Calculated properties

Crystal; Symmetry; Functional; Result; experiment
SmAlO3; Pnma; r²SCAN; "density 7.17 g/cm³; energy above competing phases -39 meV/atom"; density = 7.161 g/cm³ (perovskite, from unit-cell volume)
SrB2C2; I4/mcm, tetragonal; r²SCAN; "density 3.72 g/cm³; energy above competing phases 6 meV/atom; cohesive energy 6.25 eV/atom"; -
BeMg3YB15; Pm, monoclinic; r²SCAN; "density 2.95 g/cm³; energy above competing phases 77 meV/atom; cohesive energy 5.51 eV/atom; states at Fermi level 0.01 per eV per atom"; -
BeTiSi; P63/mmc, hexagonal; r²SCAN; "density 3.74 g/cm³; energy above competing phases 36 meV/atom; cohesive energy 4.94 eV/atom; states at Fermi level 0.24 per eV per atom"; -
Y3Rb3Se4S2; Cmcm, orthorhombic; r²SCAN; "density 4.23 g/cm³; energy above competing phases 4 meV/atom; cohesive energy 4.63 eV/atom"; -
rhombohedral GeSe; R3m, rhombohedral; PBEsol; "density 5.75 g/cm³; energy above competing phases 7 meV/atom"; GeSe (Pnma): density = 5.6 g/cm³
Cr7Mg5O16; C2221, orthorhombic; r2SCAN+U; "density 4.24 g/cm³; energy above competing phases 9 meV/atom"; -
Si7C7H9; Cm, monoclinic; r²SCAN; "density 1.89 g/cm³; energy above competing phases 50 meV/atom; cohesive energy 4.85 eV/atom"; -
ordered ScAs0.5P0.5; P4/nmm, tetragonal; r²SCAN; "density 4.13 g/cm³; energy above competing phases 6 meV/atom; cohesive energy 5.21 eV/atom; states at Fermi level 0.11 per eV per atom"; -
AlCo10B3; Fm-3m, cubic; r²SCAN; "density 7.79 g/cm³; energy above competing phases 65 meV/atom; cohesive energy 5.09 eV/atom; states at Fermi level 0.92 per eV per atom"; -
HfScSi2; Amm2, orthorhombic; r²SCAN; "density 6.68 g/cm³; energy above competing phases 16 meV/atom; cohesive energy 5.78 eV/atom; states at Fermi level 0.37 per eV per atom"; -
In2Se3; Fddd, orthorhombic; r2SCAN+rVV10; "density 5.96 g/cm³; energy above competing phases 21 meV/atom; cohesive energy 3.32 eV/atom"; "In2Se3 (hexagonal): density = 5.8 g/cm³ (298 K); In2Se3 (phase not stated): cohesive energy = 3.05 eV per atom (heats of formation)"
Sc4GeN3; P63/mmc, hexagonal; r²SCAN; "density 4.59 g/cm³; energy above competing phases 31 meV/atom; cohesive energy 6.12 eV/atom; states at Fermi level 0.14 per eV per atom"; -
K5V2O12; P1, triclinic; r²SCAN; "density 2.59 g/cm³; energy above competing phases 88 meV/atom; cohesive energy 4.27 eV/atom"; -
Hf2YN3; P-3m1, trigonal; PBEsol; "density 11.07 g/cm³; energy above competing phases 10 meV/atom; states at Fermi level 0.25 per eV per atom"; -
GaPdRhMn; P21/m, monoclinic; r²SCAN; "density 9.83 g/cm³; energy above competing phases 6 meV/atom; cohesive energy 4.55 eV/atom; states at Fermi level 0.18 per eV per atom"; -
AlP; R-3, rhombohedral; r²SCAN; "density 2.07 g/cm³; cohesive energy 4.07 eV/atom"; "AlP (cubic, F-43m): density = 2.4 g/cm³ (300 K); AlP (zincblende, F-43m): cohesive energy = 4.21 eV per atom"
MoB2O6; Pmn21, orthorhombic; r2SCAN+U+rVV10; "density 3.46 g/cm³; energy above competing phases 43 meV/atom"; -
wurtzite-derived orthorhombic SnZnN2; Pna21, orthorhombic; r²SCAN; "density 6.54 g/cm³; cohesive energy 3.67 eV/atom"; -
PaSiSe; I4/mmm, tetragonal; r²SCAN; "density 8.75 g/cm³; energy above competing phases -26 meV/atom; cohesive energy 5.63 eV/atom; states at Fermi level 0.86 per eV per atom"; -
WMg3O6; R3, rhombohedral; r²SCAN; "density 5.60 g/cm³; energy above competing phases 19 meV/atom; cohesive energy 5.77 eV/atom"; -
BaO; P4/nmm, tetragonal; r2SCAN+rVV10; "density 6.44 g/cm³; energy above competing phases 100 meV/atom; cohesive energy 5.27 eV/atom"; "BaO (Fm-3m): cohesive energy = 241 kcal/mol, or 5.23 eV per atom (298 K); BaO (cubic, Fm-3m): density = 5.992 g/cm³ (single crystal, 298 K)"
Ba2N; R-3m, rhombohedral; r2SCAN+rVV10; "density 4.61 g/cm³; energy above competing phases -22 meV/atom; cohesive energy 3.72 eV/atom; states at Fermi level 0.62 per eV per atom"; -
ScNd2Si2; P4/mbm, tetragonal; r²SCAN; "density 5.35 g/cm³; energy above competing phases -10 meV/atom; states at Fermi level 0.59 per eV per atom"; -